Simulation summary

inverse spinel NiGa2O4 (space group P4_122, tetragonal)
functional: r2SCAN+U
bulk modulus: 213 GPa

Li2HgGeSe4 (space group Pna21)
functional: r2SCAN+rVV10
magnetic moment: 0.00 μB per atom

Ba1 K1 O6 Se1 V1 (space group Pbcm, orthorhombic)
functional: DFT-r2SCAN
magnetic moment: 0.00 μB per atom

Be3SiPS2Cl3 (space group C222)
functional: r2SCAN+rVV10
volume: 18.2 Å³ per atom

Ga1 Ru1 Sc2 (space group Fm-3m, cubic), (331) face
functional: DFT-r2SCAN
work function: 3.66 eV

Al1 Li1 Mg3 Se4 Te1 (space group R-3m, rhombohedral)
functional: r2SCAN+rVV10
volume: 22.6 Å³ per atom

O5 Ti1 Tl2 (space group Pbam, orthorhombic)
functional: DFT-HSE06
computed band gap: 1.84 eV

orthorhombic PdS2
functional: rev-vdW-DF2
density: 4.93 g/cm³
energy above competing phases: -27 meV/atom
states at Fermi level: 0.07 per eV per atom
measured: density 4.71 g/cm³ (orthorhombic)